Calculated properties

PBEsol predicts that MgGa$_6$Al in P4/mmm, #123 has a density of states within about 0.4 eV of the Fermi level of 0.376 states/eV per atom.
r2SCAN gives Ba$_2$Au$_3$Ge in Pmm2, #25 a formation energy of -0.74 eV/atom.
PBEsol gives a (100)-oriented Al$_2$O$_3$ surface in Cmc2$_1$, #36 (slab thickness = 14.6 Å) an ionization potential of 8.61 eV.
rev-vdW-DF2 predicts that Nb$_9$Mo$_7$ in Pm-3m, #221 has a density of states within about 0.4 eV of the Fermi level of 0.740 states/eV per atom.